Simulation summary

Compound	Symmetry	System	Functional	Remark	Change in fault energy per 1% of sites, estimated for a dilute random solid solution [mJ/m²]
Cu (copper)	Fm-3m	substitutional Ir solute on the Cu site at a coherent (111) twin boundary	r2SCAN meta-GGA	this method missed its lab check	0.4